{"compound": "monoclinic Ba₂MgIn₂", "space_group": "C2/m", "method": "DFT-r2SCAN", "resistivity–mean free path product along the worst axis [×10⁻¹⁶ Ω m²]": 48.8}
{"compound": "triclinic K₂GeSeS₂", "space_group": "P1̄", "method": "DFT-HSE06", "theoretical minimum direct band gap [eV]": 3.26, "theoretical band gap in the presence of spin-orbit coupling [eV]": 3.24}
{"compound": "tetragonal Ti₄FeCo₃", "space_group": "P4/mmm", "method": "DFT-r2SCAN", "partial DOS of Ti 3d states at E_F per eV and Ti atom": 0.61, "partial DOS of Fe 3d states at E_F per eV and Fe atom": 0.30, "partial DOS of Co 3d states at E_F per eV and Co atom": 0.19}
{"compound": "MgNi5P", "space_group": "P4/mmm", "method": "DFT-r2SCAN", "density of states at the Fermi level [per eV per atom]": 0.60}
{"compound": "tetragonal TaMnPt₆", "space_group": "P4/mmm", "method": "DFT-r2SCAN", "J_s [T]": 0.47, "DOS spin polarization at E_F [%]": 7}
{"compound": "tetragonal CaScBi", "space_group": "I4/mmm", "method": "r2SCAN+rVV10", "total magnetic moment per atom [μB per atom]": 0.26}
{"compound": "hexagonal SrInAsO", "space_group": "P6₃mc", "method": "DFT-r2SCAN", "in-plane (ab) hole effective mass [m_e]": 0.40, "hole effective mass along c [m_e]": 3.7}
{"compound": "rhombohedral YCu₈Ag₃", "space_group": "R3m", "method": "DFT-r2SCAN", "smallest copper–copper separation d_min [Å]": 2.43, "closest Cu–Ag contact distance [Å]": 2.82, "closest Y–Cu contact distance [Å]": 2.90}
{"compound": "hexagonal lanthanum scandate", "space_group": "P6₃/mmc", "method": "r2SCAN shifted to the HSE06 gap", "E_onset (direct absorption, α = 1/μm) [eV]": 5.56, "theoretical absorption onset energy minus bandgap [eV]": 0.65, "E_onset (direct absorption, α = 10/μm) [eV]": 6.55, "direct contribution to the absorption coefficient at 589 nm [per μm]": 0.00, "η_max of an ideal 0.5 μm thick solar cell (direct transitions only) [%]": 0.0}
{"compound": "Sr2ScGaSe5", "space_group": "Cmc21", "method": "r2SCAN+rVV10", "electron effective mass for density of states calculations [m_e]": 0.47, "effective density of states at the conduction band edge at 300 K [per cm³]": 8e+18, "spacing of the two lowest CBs [eV]": 0.09, "hole effective mass [m_e]": 1.2, "m_dh* [m_e]": 1.5, "effective density of states in the valence band at 300 K [per cm³]": 4.6e+19}
{"compound": "triclinic AuIBr₃", "space_group": "P1", "method": "r2SCAN+rVV10", "mean atoms-in-molecules (AIM) basin volume for Au [Å3]": 22.1, "mean atoms-in-molecules (AIM) basin volume for I [Å3]": 37.7, "mean atoms-in-molecules (AIM) basin volume for Br [Å3]": 34.4}
{"compound": "cubic TlAg₃MnSe₄", "space_group": "P4̄3m", "method": "r2SCAN+rVV10", "interband contribution to ε_2 at 3 eV": 5.3, "interband contribution to ε_2 at 5 eV": 7.0}
{"compound": "trigonal SrCa₂Se₃", "space_group": "P3̄m1", "method": "r2SCAN+rVV10", "modulus of rigidity (G) [GPa]": 34.6, "elastic modulus [GPa]": 84.8, "Poisson's coefficient ν": 0.22, "volumetric mass density [g/cm³]": 4.11, "bulk modulus of elasticity [GPa]": 51.3, "universal anisotropy": 0.47}
{"compound": "orthorhombic Ca₅As₄", "space_group": "Cmce", "method": "r2SCAN+rVV10", "energy above the hull (EAH) [meV atom⁻¹]": 0.0, "cohesive energy (E_coh) [eV atom⁻¹]": 3.96, "volumetric mass density [g/cm³]": 3.69}
{"compound": "ZrW2O8", "space_group": "C2/m", "method": "r2SCAN+rVV10", "bulk modulus B_0 [GPa]": 34, "measured": "ZrW2O8 (cubic, P213): bulk modulus = 72.5 GPa"}
{"compound": "tetragonal Mg₃HfZn₄", "space_group": "I4/mmm", "method": "DFT-r2SCAN", "volume-normalized absorption cross section of a small nanosphere in water (400–700 nm) [μm²/μm³]": 12, "volume-normalized absorption cross section of a small nanosphere in water (700–1350 nm) [μm²/μm³]": 4.0}